{"formula": "zinc blende gallium phosphide", "case": "complex formed by oxygen substituting for phosphorus and cadmium substituting for gallium, charge -1, spin 1/2, about C3v symmetry, nucleus: Cd with 1 O at 2.43 Å and 3 P at 2.52 Å, part of the defect, 3.49 Å from the atom with the most spin", "xc": "DD-PBE0 on HSE06 geometries", "remark": "this charge is never the stable one; probably depends on the cell's size; rough, as it's sensitive to the k-mesh; the isotropic part lacks core polarization", "isotropic ¹¹¹Cd hyperfine coupling a [MHz]": -215, "axial ¹¹¹Cd hyperfine coupling b (A∥ = a + 2b) [MHz]": -14.9}